First-principles data

crystal & symmetry & system & functional & remark & result \\
\hline
fluorinated (1̄11) face of monoclinic-phase HfO₂ carrying 18.3 fluorine atoms per square nanometer & - & Cl atom (bonded to Mo; one of 4 alike) of intact adsorbed MoOCl4, coverage = 0.76/nm2 & r2SCAN ΔSCF on r2SCAN+rVV10 geometries & its lab check passed, but had no case like this; the surface is metastable, as it has a lower form & Cl 2p3/2 BE (vs. E_vac of the adsorbate-free surface, one-point calibration to experiment) 204.63 eV \\
*CH₃N(CH₃)CH₂CH₂NCH₃ → *CH₃N(CH₃)CH₂CHNCH₃ + *H on Ni₂Al₃(101̄1) (Al-terminated) & - & - & RPBE//rev-vdW-DF2 & not checked against measurements & reaction energy at infinite separation of the adsorbed species -0.20 eV \\
gallium zinc oxide (amorphous, 1 Ga per 1 Zn) & - & Ga atom (with a share of the trapped electrons; neighbours O at 1.94, 1.95 and 1.95 Å; nearest metal Zn at 2.35 Å; 2.52 Å from the defect) at interstitial H (charge -1; as a hydroxyl; nearest metals Ga at 2.5 Å, Zn at 2.6 Å, Zn at 2.7 Å, Ga at 2.7 Å and Ga at 3.6 Å) & HSE06 on r2SCAN geometries & such values missed their lab check; a learned potential made the glass; metals trap two of the electrons; includes a lasting rearrangement of the glass & ⁷¹Ga quadrupole coupling constant (C_Q) -36.2 MHz; asymmetry parameter η of the electric field gradient tensor 0.28 \\
IrSi (iridium monosilicide) & Pnma & Hf impurity, rich limits from the elemental reference phases or the onset of spontaneous vacancy formation, neglecting secondary compound phases & optB86b-vdW on r2SCAN geometries & the same calculation in r2SCAN missed its lab check & equilibrium activation energy Q for diffusion via Ir vacancies in the Ir-rich limit, measured from its lowest-energy site 5.01 eV; equilibrium activation energy for diffusion by the Ir vacancy mechanism, relative to its most stable site (Si-rich limit) 2.74 eV \\